Computed values

rutile SnO2 (space group P42/mnm), Cd on Sn's site, charge +1, spin 3/2, about C1 symmetry, nucleus: Sn with 6 O at 2.06 to 2.07 Å, 3.92 Å from the atom with the most spin, mean of 2 alike by r2SCAN on HSE06 geometries (remark: the isotropic part lacks core polarization) -> isotropic component of the tin-119 hyperfine tensor 47.4 MHz, ¹¹⁹Sn dipolar hyperfine coupling T (A∥ = a_iso + 2T) -0.90 MHz